DFT results

1. cubic W in Im-3m, No. 229, P interstitial (P$_\text{i}$): PBEsol (remark: not checked against measurements; may not be converged with the cell's size) site energy of P relative to its most favourable site, E$_{f}$ − E$_{f}$,min 4.52 eV
2. hexagonal TaSi$_{2}$ in P6$_{2}$22, No. 180, substitutional P (P_Ta) in the off-centre configuration: RPBE (remark: not checked against measurements) defect formation energy relative to the lowest-energy P site at the Ta-rich limit where a native defect becomes spontaneous 5.81 eV, defect formation energy relative to the lowest-energy P site at the Si-rich limit where a native defect becomes spontaneous 0.18 eV, ΔE$_{f}$ relative to the most stable P site (midpoint chemical potentials) 2.99 eV